DFT-PBEsol predicts that Pt<sub>3</sub>AuB<sub>4</sub> in No. 21 (remark: doubtful: the cell and its end members may not have kept one structure) has a PtB–AuB mixing energy (I4/mmm endmembers as reference) of 38.76 meV atom⁻¹.